First-principles data

Formula & Symmetry & Case & Functional & Result \\
\hline
indium gallium arsenide InGa₂As₃ & P1 & - & PBEsol & computed energy gap between occupied and unoccupied states 0.069 eV \\
WMo3S6Te2 & P3m1 & Fe substituting for Mo (site 3 of 3), 16.7% Fe & HSE06 & computed energy gap between occupied and unoccupied states 0.000 eV; net spin magnetization integrated over the cell 2 Bohr magnetons; highest spin magnetic moment among all atomic sites 2.800 Bohr magnetons \\